{"compound": "ordered Na₀.₅Li₀.₅Ba₀.₅Sr₀.₅H₃", "space_group": "I4̄m2", "method": "PBE", "mixing enthalpy with respect to Fm3̄m NaLiBa₂H₆ and Fm3̄m NaLiSr₂H₆ [meV atom⁻¹]": 4.312}